{"compound": "TiNb2AlC3", "space_group": "R3m", "method": "MACE-MPA-0 (machine-learned potential)", "volume [Å³ per atom]": 11.8}